Computed values

Formula	Symmetry	Case	Method	¹³C hyperfine tensor eigenvalue with the smallest absolute value [MHz]	Principal ¹³C hyperfine coupling constant of intermediate magnitude [MHz]	Largest-magnitude principal value of the ¹³C hyperfine tensor [MHz]	Part of the ¹³C hyperfine constant a$_{iso}$ due to core-electron spin polarization [MHz]
4H-SiC	P6$_3$mc, no. 186	C-site O, 4H polytype, charge +1, spin 1/2, on the hexagonal site of C, about Cs symmetry, nucleus: C with 4 Si at 1.88 to 1.89 Å, 4.59 Å from the atom with the most spin	HSE	15.3	15.4	20.2	-1.36
diamond (C)	-	Al on a lattice site, charge 0, spin 1/2, about C3v symmetry, nucleus: C with 4 C at 1.53 to 1.55 Å, 2.34 Å from the atom with the most spin, mean of 3 alike	HSE	13.1	13.3	31.9	-6.42